Calculated properties

r2SCAN+SOC predicts that the (100) surface of MgGa2Al2 (space group I4/mmm) (8.2 Å film) (remark: doubtful) has a density of states within about 0.2 eV of the Fermi energy of 0.329 states/eV per atom.
DFT (PBEsol) gives CoNiCuAl₂ (space group #156) a density of states within about 0.2 eV of the Fermi energy of 0.568 states/eV per atom, a G_Hill of 60.52 GPa, an isotropic Young's modulus in the Voigt–Reuss–Hill (VRH) scheme of 160.0 GPa, a stiffness matrix element C11 of 241.5 GPa, a stiffness matrix element C12 of 123.6 GPa and a stiffness matrix element C13 of 76.45 GPa.